First-principles data

[ωB97X-D3(BJ)] reactant-side complex (gas-phase protolysis, Sn(CH3O)2Cl2 + CH3OH → Sn(CH3O)3Cl + HCl), multiplicity = 1: d(Sn–Cl) for the bond broken by the reaction = 2.32 angstrom, Mayer bond order of the reaction's scissile Sn–Cl bond = 0.96, d(H–O) for the bond broken by the reaction = 0.97 angstrom, Mayer bond order of the reaction's scissile H–O bond = 0.94, r_Sn–O (bond formed during the reaction) = 2.28 angstrom, Mayer bond order (MBO) of the Sn–O bond created during the reaction = 0.36
[ωB97X-D3(BJ)] the gas-phase ligand exchange SnCl4 + Al(N(CH3)2)3 → Sn(N(CH3)2)Cl3 + Al(N(CH3)2)2Cl: reacting Sn-Cl bond length in reactant 1 = 2.28 angstrom, first-reactant Mayer bond order for the Sn–Cl bond that undergoes reaction = 1.04, atomic charge of Sn in the first reactant from Hirshfeld population analysis = 0.56 e, reacting Al-N bond distance in reactant 2 = 1.78 angstrom, Al-N Mayer BO (reacting bond, reactant 2) = 1.11, net atomic charge of Al in the second reactant from Hirshfeld analysis = 0.58 e
[ωB97X-D3(BJ)] the transition state of the gas-phase protolysis SnCl4 + CH3CH2OH → Sn(CH3CH2O)Cl3 + HCl, singlet path: d(Sn–Cl) of the breaking bond = 2.86 angstrom, Mayer bond order (MBO) of the Sn–Cl bond being broken = 0.39, d(H–O) of the breaking bond = 1.35 angstrom, Mayer bond order (MBO) of the H–O bond being broken = 0.26, d(Sn–O) of the forming bond = 2.00 angstrom, Mayer's bond order for the nascent tin-oxygen bond = 0.72
[ωB97X-D3(BJ)] gas-phase TS for protolytic formation of SnClF3 from SnCl2F2 and HF with release of HCl, singlet pathway: d(Sn–Cl) of the breaking bond = 2.57 angstrom, Mayer bond order (MBO) of the Sn–Cl bond being broken = 0.58, d(H–F) of the breaking bond = 1.23 angstrom, Mayer bond order (MBO) of the H–F bond being broken = 0.35, d(Sn–F) of the forming bond = 2.04 angstrom, Mayer's bond order for the nascent tin-fluorine bond = 0.53